Computed values

HSE06 predicts that Al-site Pd in yttrium aluminum nitride (YAl3N4) (Cm) (ordered alloy, Wyckoff position 2a, coordinated by 4 N at an average distance of 1.95 Å) has a nearest-neighbour Pd–N distance, charge state +3 of 1.82 Å, an off-center distance of the Pd dopant, charge state +3 of 0.62 Å, a nearest-neighbour Pd–N distance, charge state +2 of 1.92 Å, an off-center distance of the Pd dopant, charge state +2 of 0.80 Å, a nearest-neighbour Pd–N distance, charge state 0 of 1.96 Å and an off-center distance of the Pd dopant, charge state 0 of 0.20 Å.